Calculations on orthorhombic Cu₃Au (space group Pmmn) with DFT-r2SCAN yield a colour CIELAB (L*) of 85, a colour CIELAB (a*) of -1, a colour CIELAB (b*) of 6 and a colour CIELAB (C*) of 6.